Task: estimate the r2SCAN meta-GGA result for a neutral Mg antisite on the Y site in MgY2SiO6 (space group #148) (40-atom simulation cell).
Answer: mean outward shift of the defect site's first shell of neighbours -0.166 Å and largest shift of a host atom 0.176 Å

Q: What does HSE06 hybrid DFT give for a (100)-oriented surface of Y2ZrCo2 (space group #71) (3.8 Å thick layer) (remark: doubtful: it includes the strain energy of another functional's geometry)?
A: The surface energy is 1.22 J/m2.

Task: estimate the DFT-LDA result for a (010)-oriented surface of WMo2Ge4Si2 (space group #42) (12.1 Å thick layer).
Answer: work function 4.72 eV

Q: What does LAK give for an As-for-Se substitution (site 2 of 2) in W2SeTe3 (space group #8) (substitution level 1/4)?
A: The calculated widest gap near the Fermi level is 0.652 eV and the calculated gap between filled and empty levels is 0.000 eV.